Simulation summary

TiRu2Ge(110) surface (Fm-3m), film thickness 8.5 Å by PBEsol → workfunction 4.44 eV
In2AlAs2Sb (I-4m2), (100) surface, 6.5 Å film by r2SCAN+SOC → ionization energy 4.87 eV